First-principles data

| Formula | System | Method | Remark | Result |
|---|---|---|---|---|
| the gas-phase reaction chd → cyclo[CH2CHCHCHCHCH] + H | chd: 1,3-cyclohexadiene | RPBE//PBE0-D3(BJ) | - | molar reaction enthalpy at 298 K 279.9 kJ mol⁻¹ |
| gas-phase reaction RuH2(PF3)4 → RuH(PF3)4 + H | - | r2SCAN+rVV10//PBE0-D3(BJ) | not checked against measurements | molar reaction enthalpy at 298 K 309.2 kJ mol⁻¹ |
| gas-phase reaction Cu(dmap)2 → CuH(dmap) + CH3N(CH3)CH2C(CH3)O | dmap: 1-dimethylamino-2-propoxide | ωB97M(2)//PBE0-D3(BJ) | not checked against measurements | molar reaction enthalpy at 298 K 202.1 kJ mol⁻¹ |
| gas-phase reaction Mo(OiPr)6 → MoH(OiPr)5 + Me2CO | - | ωB97M-V//PBE0-D3(BJ) | not checked against measurements | enthalpy change of the reaction at 298 K 129.4 kJ mol⁻¹; Gibbs free energy of reaction at 298 K and 1 bar 70 kJ mol⁻¹; Gibbs free energy of reaction at 500 K and 1 bar 29 kJ mol⁻¹; Gibbs free energy of reaction at 700 K and 1 bar -12 kJ mol⁻¹ |
| gas-phase reaction Ir(MeCp)(cod) → Ir(MeCp) + cod | cod: 1,5-cyclooctadiene | r2SCAN-D4//PBE0-D3(BJ) | not checked against measurements | molar reaction enthalpy at 298 K 493.4 kJ mol⁻¹ |
| formation of Ir(N(CH3)2)F5 and SiH3F from IrF6 and SiH3N(CH3)2 by gas-phase ligand exchange | - | PW6B95-D3(BJ)//ωB97X-D3(BJ) | not checked against measurements; spin-contaminated; strong spin-orbit coupling is left out | ΔH of reaction at 298 K -264.8 kJ mol⁻¹ |
| gas-phase reaction Al(N(CH3)2)F2 → AlHF2 + CH3NCH2 | - | r2SCAN-D4//PBE0-D3(BJ) | not checked against measurements | molar reaction enthalpy at 298 K 182.8 kJ mol⁻¹ |
| gas-phase reaction Ag(NEt2) → AgH + EtN=CHMe | - | r2SCAN-D4//PBE0-D3(BJ) | not checked against measurements | enthalpy change of the reaction at 298 K 37.1 kJ mol⁻¹ |
| gas-phase reaction SeH(OMe) → Se + MeOH | - | CCSD(T)//PBE0-D3(BJ) | not checked against measurements | enthalpy change of the reaction at 298 K 87.4 kJ mol⁻¹ |
| gas-phase oxidative addition of H2 to NiCl2 to form NiH2Cl2 | - | PW6B95-D3(BJ)//ωB97X-D3(BJ) | the same calculation in ωB97M-V missed its lab check on transition metals' reaction enthalpies; a species has a lower, rearranged form; a species is a high-lying quintet, not what would really form | ΔH of reaction at 298 K 384.3 kJ mol⁻¹ |
| gas-phase reaction WCl5 + cyclo[NHSiH2NHSiH2] → W(NHSiH2NHSiH2Cl)Cl4 | second reactant: a molecular model of a silazane ring of two Si; surface modeled: silicon nitride | PBE0-D3(BJ)//ωB97X-D3(BJ) | not checked against measurements; a structure keeps a stray imaginary mode; strong spin-orbit coupling is left out | ΔH of reaction at 298 K -162.1 kJ mol⁻¹ |
| gas-phase ligand exchange between CoCl2 and BH3 to form CoHCl and BH2Cl | - | r2SCAN-D4//ωB97X-D3(BJ) | not checked against measurements | ΔH of reaction at 298 K 64.3 kJ mol⁻¹ |
| gas-phase reaction AlH(CH3)Cl → Al(CH3) + HCl | - | CCSD(T)//PBE0-D3(BJ) | the same calculation in ωB97M-V missed its lab check | molar reaction enthalpy at 298 K 268.4 kJ mol⁻¹ |
| the gas-phase reaction C6H6 → cyclo[CCHCHCHCHCH] + H | - | ωB97M(2)//PBE0-D3(BJ) | - | molar reaction enthalpy at 298 K 474.9 kJ mol⁻¹ |
| gas-phase reaction AlH2(CH3CH(CH3)O) → AlH3 + CH3C(CH3)O | - | r2SCAN+rVV10//PBE0-D3(BJ) | the same calculation in ωB97M-V missed its lab check | molar reaction enthalpy at 298 K 191.6 kJ mol⁻¹ |
| gas-phase reaction Al(CH3O)I2 → AlI2 + CH3O | - | CCSD(T)//PBE0-D3(BJ) | not checked against measurements | molar reaction enthalpy at 298 K 463.3 kJ mol⁻¹ |
| gas-phase oxidative addition of H2 to Ir(CH2CHCH2)(CO)2 to form IrH2(CH2CHCH2)(CO)2 | - | ωB97M-V//ωB97X-D3(BJ) | this method missed its lab check on transition metals' reaction enthalpies | ΔH of reaction at 298 K -42.3 kJ mol⁻¹; Δ_rG(100 °C, 1 bar) 2.0 kJ mol⁻¹; Δ_rG(200 °C, 1 bar) 14.2 kJ mol⁻¹; Δ_rG(300 °C, 1 bar) 26.5 kJ mol⁻¹; Δ_rG(400 °C, 1 bar) 38.9 kJ mol⁻¹ |
| gas-phase reaction SiF3(NEtMe) → SiF3(NHMe) + C2H4 | - | PBE0-D3(BJ) | not checked against measurements | enthalpy change of the reaction at 298 K 90.5 kJ mol⁻¹; reaction entropy change at 298 K, 1 bar 169 J/(mol K) |
| gas-phase reaction MoI3 → MoI2 + I | - | rev-vdW-DF2//PBE0-D3(BJ) | not checked against measurements | molar reaction enthalpy at 298 K 277.2 kJ mol⁻¹ |
| gas-phase reaction Pt(CH3)3Cp → Pt(cyclo[CCHCHCHCH])(CH3)2 + CH4 | - | ωB97M-V//PBE0-D3(BJ) | not checked against measurements | molar reaction enthalpy at 298 K 192.9 kJ mol⁻¹ |
| gas-phase reaction CH3CHNH → CH3CN + H2 | - | ωB97M(2)//PBE0-D3(BJ) | not checked against measurements | molar reaction enthalpy at 298 K 33.7 kJ mol⁻¹ |
| the gas-phase reaction Al(iPr-amd)(C2H5)2 → Al(iPr-amd)(C2H5) + C2H5 | iPr-amd: N,N'-diisopropylacetamidinate | PBE0-D3(BJ) | not checked against measurements | molar reaction enthalpy at 298 K 319.6 kJ mol⁻¹; ΔS at 298 K and 1 bar 192 J/(mol K) |
| silyl-transfer reaction NbBr5 + SiH4 → Nb(SiH3)Br4 + HBr in the gas phase | - | PBE0-D3(BJ)//ωB97X-D3(BJ) | not checked against measurements | ΔH of reaction at 298 K 83.5 kJ mol⁻¹ |
| gas-phase reaction HMe-amd → CH3NC(CH3)NH + CH3 | HMe-amd: N,N'-dimethylacetamidine | ωB97M-V//PBE0-D3(BJ) | not checked against measurements | molar reaction enthalpy at 298 K 331.5 kJ mol⁻¹ |